{"compound": "Co2OS", "space_group": "P-6m2", "system": "under 5 GPa", "method": "BLYP", "remark": "doubtful", "density of states within about 0.2 eV of the Fermi level [states/eV per atom]": 0.753}
{"compound": "PdAuSn8", "space_group": "C222", "method": "revPBE", "density of states within about 0.2 eV of the Fermi level [states/eV per atom]": 0.452}
{"compound": "Fe7Co intermetallic", "space_group": "Im-3m", "method": "LDA", "density of states within about 0.2 eV of the Fermi level [states/eV per atom]": 0.993, "spin polarisation near the Fermi level [%]": 23.21, "largest spin moment on one atom [μB]": 2.150}
{"compound": "TiSi", "space_group": "Cmmm", "method": "rSCAN", "density of states within about 0.2 eV of the Fermi level [states/eV per atom]": 0.543}
{"compound": "TaNbVC2 (tantalum niobium vanadium carbide)", "space_group": "R3m", "system": "[0001] axis strained uniaxially by +2.25%", "method": "LDA", "density of states within about 0.2 eV of the Fermi level [states/eV per atom]": 0.427}
{"compound": "In3AlNSb3", "space_group": "Pmm2", "system": "+1% equibiaxial strain in (001), other strain components zero", "method": "GGA-PBE", "density of states within about 0.2 eV of the Fermi level [states/eV per atom]": 0.201, "energy relative to the unstrained cell [meV/atom]": 1.893, "mean in-plane stress, positive in tension [GPa]": 1.064}
{"compound": "CeIr2Ga2", "space_group": "I4/mmm", "method": "GGA-PBEsol", "remark": "doubtful", "density of states within about 0.2 eV of the Fermi level [states/eV per atom]": 1.193, "spin polarisation near the Fermi level [%]": 43.06}
{"compound": "MoTiN (molybdenum titanium nitride)", "space_group": "Pmn2_1", "method": "GGA-PBE", "density of states within about 0.2 eV of the Fermi level [states/eV per atom]": 0.551}